Computed values

Compound & Case & Theory & Remark & Cl 2p3/2 CLS relative to gas-phase NbCl$_{5}$ (Cl bonded to Nb, averaged over 5 atoms) [eV] \\
\hline
hydroxylated m-HfO$_{2}$(-111) with terminal and bridging OH coverages of 2.3 and 2.3 nm⁻² & Cl atom (bonded to Nb; Cl-Nb 2.33 Å) of intact adsorbed NbCl5, coverage = 0.76/nm2 & PBEsol ΔSCF on r²SCAN+rVV10 geometries & not checked against measurements; a bond of the surface opens & -2.28 \\